{"formula": "Sc2Pt7RhIn6", "sg": "Pm", "xc": "DFT (r2SCAN)", "remark": "doubtful: the cells may differ in a second way, such as a distortion that only some of them made, so their differences needn't come from the stated change", "electronic density of states near the Fermi level (within about 0.4 eV) [states/eV per atom]": 0.385}
{"formula": "Zn6Au6Ca", "sg": "C2/m", "case": "Ag_{Zn} (site 2 of 2), sublattice concentration 1/12", "xc": "DFT (PBEsol)", "electronic density of states near the Fermi level (within about 0.4 eV) [states/eV per atom]": 0.293}
{"formula": "Al2BaSi2", "sg": "I4/mmm", "xc": "HSE03+SOC", "electronic density of states near the Fermi level (within about 0.4 eV) [states/eV per atom]": 0.222}
{"formula": "Nb2PdSe3S3", "sg": "Cm", "xc": "optB88-vdW", "electronic density of states near the Fermi level (within about 0.4 eV) [states/eV per atom]": 0.196}
{"formula": "RuCu3Al6", "sg": "P3m1", "case": "neutral Al vacancy (site 3 of 6), 30-atom cell", "xc": "DFT (PBEsol)", "electronic density of states near the Fermi level (within about 0.4 eV) [states/eV per atom]": 0.302}
{"formula": "Sn2Ge5C", "sg": "Pm", "xc": "DFT-LDA", "electronic density of states near the Fermi level (within about 0.4 eV) [states/eV per atom]": 0.163}
{"formula": "MgSc5Cu3Ni3", "sg": "Imm2", "xc": "optPBE-vdW", "electronic density of states near the Fermi level (within about 0.4 eV) [states/eV per atom]": 0.679}
{"formula": "AlAg4Au", "sg": "Cmmm", "case": "Au_{Al}⁰, 36 atoms/cell", "xc": "DFT (r2SCAN)", "electronic density of states near the Fermi level (within about 0.4 eV) [states/eV per atom]": 0.278}
{"formula": "Re3HfS4Te4", "sg": "R3m", "case": "V_{S}⁰ (next to 1 Hf and 2 Re), 24 atoms/cell", "xc": "hybrid DFT (HSE06)", "electronic density of states near the Fermi level (within about 0.4 eV) [states/eV per atom]": 0.376}
{"formula": "Ag5Pt4", "sg": "I4/mmm", "case": "Zn_{Pt}, sublattice concentration 1/12", "xc": "r²SCAN-L", "electronic density of states near the Fermi level (within about 0.4 eV) [states/eV per atom]": 0.505}
{"formula": "TiPt12In3", "sg": "P4/mmm", "xc": "DFT-LDA", "electronic density of states near the Fermi level (within about 0.4 eV) [states/eV per atom]": 0.597}
{"formula": "SnAg2CaGe", "sg": "Cmcm", "xc": "DFT (PBEsol)", "electronic density of states near the Fermi level (within about 0.4 eV) [states/eV per atom]": 0.337, "mixing enthalpy with respect to I4/mmm CaAg2Ge2 and I4/mmm CaAg2Sn2 [meV atom⁻¹]": 8.779}
{"formula": "Rh7Ga", "sg": "Fm-3m", "case": "neutral Rh vacancy (next to 12 Rh), 32-atom cell", "xc": "r²SCAN+SOC", "electronic density of states near the Fermi level (within about 0.4 eV) [states/eV per atom]": 1.027}
{"formula": "NiHf4Si", "sg": "I422", "case": "Au_{Ni}, sublattice concentration 1/4", "xc": "r²SCAN+rVV10", "remark": "doubtful: the average over energy may be far from the value at the Fermi level itself, and can even change the other way", "electronic density of states near the Fermi level (within about 0.4 eV) [states/eV per atom]": 0.982}
{"formula": "AgAuRhY", "sg": "Pmmm", "case": "Ag_{Rh}⁰, 32 atoms/cell", "xc": "r²SCAN+SOC", "electronic density of states near the Fermi level (within about 0.4 eV) [states/eV per atom]": 0.387}
{"formula": "Pt8LaCa3", "sg": "P3m1", "case": "V_{Ca}⁰ (next to 4 Ca and 12 Pt), 36 atoms/cell", "xc": "DFT (r2SCAN)", "electronic density of states near the Fermi level (within about 0.4 eV) [states/eV per atom]": 0.520}
{"formula": "Ga3AgBa", "sg": "I4mm", "case": "V_{Ba}⁰, 25 atoms/cell", "xc": "DFT-LDA", "electronic density of states near the Fermi level (within about 0.4 eV) [states/eV per atom]": 0.448}
{"formula": "HfGa2-type Al2Ti", "case": "Hg_{Al} (next to 6 Al and 6 Ti), sublattice concentration 1/16", "xc": "DFT-LDA", "electronic density of states near the Fermi level (within about 0.4 eV) [states/eV per atom]": 0.473}
{"formula": "Al4PtCuTi2", "sg": "P4/mmm", "xc": "mTASK", "remark": "doubtful: the average over energy may be far from the value at the Fermi level itself, and can even change the other way", "electronic density of states near the Fermi level (within about 0.4 eV) [states/eV per atom]": 0.369}
{"formula": "hexagonal GaMn3", "case": "gallium-site vanadium, sublattice concentration 1/6", "xc": "DFT (r2SCAN)", "remark": "not the ground state; doubtful", "electronic density of states near the Fermi level (within about 0.4 eV) [states/eV per atom]": 0.691, "spin polarization ratio near the Fermi energy [%]": -45.96, "net spin magnetic moment per cell [Bohr magnetons]": 62.8, "maximum spin magnetic moment on a single atom [Bohr magnetons]": 3.781}
{"formula": "Al3GaCo3", "sg": "R-3m", "case": "Ga_{Co}⁰, 28 atoms/cell", "xc": "DFT (PBEsol)", "electronic density of states near the Fermi level (within about 0.4 eV) [states/eV per atom]": 0.555, "spin polarization ratio near the Fermi energy [%]": 1.29, "net spin magnetic moment per cell [Bohr magnetons]": 1.434, "maximum spin magnetic moment on a single atom [Bohr magnetons]": 0.248}
{"formula": "A15 niobium-three-tin", "case": "Ge_{Nb}, sublattice concentration 1/24", "xc": "hybrid DFT (HSE06)", "electronic density of states near the Fermi level (within about 0.4 eV) [states/eV per atom]": 0.686}
{"formula": "MoWCoNi2Si4", "sg": "Cm", "xc": "DFT (r2SCAN)", "electronic density of states near the Fermi level (within about 0.4 eV) [states/eV per atom]": 0.461, "arithmetic mean of the Voigt and Reuss shear moduli [GPa]": 74.87, "modulus of elasticity (Hill average) [GPa]": 199.1, "mixing enthalpy with respect to Imm2 W2CoNi2Si4 and Imm2 Mo2CoNi2Si4 [meV atom⁻¹]": 0.621, "Poisson's ratio ν_H in the Hill approximation": 0.330, "aggregate compressional wave velocity V_P [km/s]": 6.247}
{"formula": "Sn3Zr5P", "sg": "P63/mcm", "case": "Cd_{Sn}, sublattice concentration 1/12", "xc": "BEEF-vdW", "electronic density of states near the Fermi level (within about 0.4 eV) [states/eV per atom]": 0.596}